| Formula | Symmetry | Case | Functional | Remark | Result |
|---|---|---|---|---|---|
| Na2InYIBr5 | P1 | on the lattice of Na2InSbIBr5 | GGA-PBEsol | - | lowest optical phonon at the zone centre (negative if imaginary) 34.63 cm⁻¹; mean electronic relative permittivity 3.866; long-wavelength refractive index (mean over directions) 1.966 |
| Cu2Ga2TeS3 | C2 | - | GGA-PBEsol | doubtful | static dielectric constant 13.0 |
| LiLa<sub>2</sub>CuO<sub>2</sub>S<sub>2</sub> | P-4m2, no. 115 | - | r2SCAN+D4 | - | formation energy -2.57 eV/atom |
| NbTaAl6 | P4/mmm | - | PBEsol+SOC | doubtful: the average over energy may be far from the value at the Fermi level itself, and can even change the other way | density of states within about 0.2 eV of the Fermi level 0.143 states/eV per atom |
| MgCdHg<sub>2</sub>Se<sub>4</sub> | I-42m, no. 121 | - | LDA | without LO-TO splitting | highest zone-center phonon frequency 285 cm-1 |
| MgCN<sub>2</sub> (magnesium cyanamide) | C2/m, no. 12 | - | HSE | - | calculated band gap 5.05 eV |
| Co<sub>2</sub>CuAl<sub>5</sub> | Pm, no. 6 | - | GGA-PBEsol | without LO-TO splitting | highest zone-center phonon frequency 490 cm-1 |
| Ca<sub>6</sub>Te<sub>2</sub>Se<sub>3</sub> | C2/m, no. 12 | - | GGA-PBEsol | - | shear modulus (Hill average) 25.35 GPa; Young's modulus (Hill average) 62.60 GPa; Poisson's ratio (Hill average) 0.235; longitudinal speed of sound in a polycrystal 4.402 km/s; transverse speed of sound in a polycrystal 2.592 km/s |
| ZrNbMo<sub>2</sub>Ge<sub>2</sub> | P4mm, no. 99 | - | HSEsol | - | volume 16.4 Å³/atom |
| Be<sub>2</sub>ZnAs<sub>2</sub> | P3m1, no. 156 | - | GGA-PBEsol | - | volume 17.1 Å³/atom |
| Tl<sub>2</sub>H<sub>2</sub>TeSe | P-1, no. 2 | - | r2SCAN+D3(BJ) | - | formation energy -0.10 eV/atom |
| Y<sub>2</sub>PTe | R-3m, no. 166 | - | r²SCAN | - | volume 25.9 Å³/atom |
| In<sub>2</sub>LuAlSe<sub>2</sub>S<sub>4</sub> | P1, no. 1 | - | LDA | doubtful: it includes the strain energy of another functional's geometry | energy of mixing from In2LuAlS6 and In2LuAlSe6 in the R3 structure 7.899 meV/atom |
| Cu2InAlS4 | I-42m | -1.5% uniaxial strain along [001] | PET-OMAD-S (machine-learned potential) | - | volume 19.3 Å³/atom |
| Nb<sub>2</sub>PdNiZn<sub>2</sub>In<sub>2</sub> | P-4m2, no. 115 | - | r²SCAN | - | density 9.095 g/cm³; mean distance to the nearest neighbour 2.754 Å; lattice constant a 4.234 Å; lattice constant c 7.243 Å; mean distance from the Nb site to its 14 nearest neighbours 2.965 Å |
| SnMo3Se2Te6 | P3m1 | - | LDA | - | formation energy -0.25 eV/atom |